| crystal | symmetry | system | method | remark | result |
|---|---|---|---|---|---|
| Ta₂VCo₂Ni | C2/m, monoclinic | - | optB88-vdW | doubtful: it includes the strain energy of another functional's geometry | formation energy -0.26 eV/atom |
| Ru3RhAl4 | Pmmm | - | r2SCAN meta-GGA | - | formation energy -0.85 eV/atom |
| InSnSb | P6₃mc, hexagonal | -2.4% uniaxial strain along [0001] | DFT (PBEsol) | - | calculated energy band gap 0.00 eV |
| Al₄N₃P | P4̄3m, cubic | at 4 GPa | AK13 | - | calculated energy band gap 0.33 eV |